DFT results

[r²SCAN+rVV10] amorphous Al57Sr43 oxide (remark: a learned potential made the glass): harmonic heat capacity (100 K) = 0.241 J/(g K), harmonic heat capacity (150 K) = 0.353 J/(g K), harmonic heat capacity (200 K) = 0.440 J/(g K), harmonic heat capacity (250 K) = 0.508 J/(g K), harmonic heat capacity (300 K) = 0.561 J/(g K), harmonic heat capacity (400 K) = 0.632 J/(g K)
[r²SCAN+rVV10] amorphous Ge9Se91 (remark: a learned potential made the glass): harmonic heat capacity (100 K) = 0.226 J/(g K), harmonic heat capacity (150 K) = 0.266 J/(g K), harmonic heat capacity (200 K) = 0.286 J/(g K), harmonic heat capacity (250 K) = 0.296 J/(g K), harmonic heat capacity (300 K) = 0.303 J/(g K), harmonic heat capacity (400 K) = 0.309 J/(g K)
[r²SCAN+rVV10] Ge₀.₃₁Te₀.₁₇Se₀.₅₂ glass (remark: a learned potential made the glass): harmonic heat capacity (100 K) = 0.203 J/(g K), harmonic heat capacity (150 K) = 0.242 J/(g K), harmonic heat capacity (200 K) = 0.261 J/(g K), harmonic heat capacity (250 K) = 0.271 J/(g K), harmonic heat capacity (300 K) = 0.277 J/(g K), harmonic heat capacity (400 K) = 0.284 J/(g K)
[r²SCAN+rVV10] amorphous Si64C20H8N8 at 2.580 g/cm³ (remark: a learned potential made the glass): harmonic heat capacity (500 K) = 0.951 J/(g K), harmonic heat capacity (600 K) = 1.00 J/(g K)